{"formula": "Pt16Sn2W9", "sg": "C2/m", "case": "intermediate pair configuration", "xc": "GGA-PBEsol", "density of states N(E) averaged over approximately E_F ± 0.4 eV [states/eV per atom]": 0.624, "pair association energy (negative favors association) [eV]": 0.100}
{"formula": "HgInCl", "sg": "I4/mmm", "case": "Cd substituting for In, 1 in 10", "xc": "r2SCAN+rVV10", "cell parameter a [Å]": 4.292, "cell length c [Å]": 17.60, "mean distance between the dopant and its 9 nearest neighbours [Å]": 3.108, "relative change in volume per atom [%]": -1.780}
{"formula": "MnAg3P2O8", "sg": "P-1", "xc": "PBEsol+DMFT", "largest screened d-shell local moment in the paramagnetic phase [μ_B]": 3.916, "maximum short-time (τ = 0) d-shell moment [μ_B]": 3.985}
{"formula": "Al3AgAs2Te2", "sg": "P-4m2", "case": "S atom occupying a Te lattice site (S(Te)), site fraction 1/8", "xc": "GW (G₀W₀@HSE06)", "theoretical largest energy gap near the Fermi level [eV]": 1.623, "theoretical energy separation between the highest filled and lowest empty states [eV]": 1.623}
{"formula": "cubic Cs2NaAlF6", "sg": "Fm-3m", "xc": "HSE", "formation enthalpy [eV per atom]": -3.27}
{"formula": "AuTa2", "sg": "P-1", "xc": "r2SCAN+SOC", "density of states N(E) averaged over approximately E_F ± 0.4 eV [states/eV per atom]": 0.746}
{"formula": "HfO2", "sg": "Pca21", "case": "Pb substituting for Hf, 25% Pb", "measured": "undoped HfO2 (phase not stated): band gap 5.8 eV (approximate value)", "xc": "revTPSS", "theoretical largest energy gap near the Fermi level [eV]": 1.840, "theoretical energy separation between the highest filled and lowest empty states [eV]": 1.840}
{"formula": "CaH2ZnSiO5", "sg": "Cc", "case": "neutral O interstitial, 40-atom cell", "xc": "r2SCAN50", "theoretical largest energy gap near the Fermi level [eV]": 9.027, "theoretical energy separation between the highest filled and lowest empty states [eV]": 9.027}
{"formula": "Ti2CAs(11-20) surface", "sg": "R-3m", "case": "6.3 Å thick", "xc": "BEEF-vdW", "work function [eV]": 4.40}
{"formula": "dugganite-type V2Zn3Pb3TeO14", "case": "Sb atom occupying a Pb lattice site (Sb(Pb)), site fraction 1/6", "xc": "GGA-PBEsol", "net spin magnetic moment per cell [μ_B]": 1, "largest local spin magnetic moment μ_spin [μ_B]": 0.143}
{"formula": "CuPt2SrSi2(10-10) surface", "sg": "P-3m1", "case": "7.2 Å thick", "xc": "MACE-MPA-0 (machine-learned potential)", "surface formation energy [J/m²]": 1.28}
{"formula": "strontium tungsten oxide(010) surface", "sg": "P2/c", "case": "5.8 Å thick", "xc": "r²SCAN", "E_vac − E_CBM [eV]": 2.15}
{"formula": "CaAl2Si2-type BaMg2As2", "sg": "P-3m1", "case": "(11-20) surface, 6.7 Å film", "xc": "GGA-PBEsol", "surface formation energy [J/m²]": 0.77}
{"formula": "SrIn2N2", "sg": "P63/mmc", "xc": "GGA-PBEsol", "lowest zone-centre optic mode frequency (negative when imaginary) [cm⁻¹]": 36.56}
{"formula": "Cu3Pt", "sg": "Fmmm", "xc": "r2SCAN-L", "V/N [Å³/atom]": 12.8}
{"formula": "La3YO6", "sg": "Cm", "xc": "HSE", "effective mass of electrons [m_e]": 1.04}